Rb2UBr6 in Fm-3m; TM (remark: doubtful); electronic DOS in a window of about ±0.2 eV centered on the Fermi energy 1.045 states/eV per atom; spin polarization P close to the Fermi level 100 %
Zr₃MnO₈ in No. 166, in the MnRh₃O₈ lattice; HSE; calculated VBM–CBM gap 3.30 eV
Ta3Co7MoAl in P3m1; GGA-PBEsol; calculated VBM–CBM gap 0.00 eV
SnInCu₆ in No. 187; PET-OMAD-S (machine-learned potential); atomic volume 13.7 Å3/atom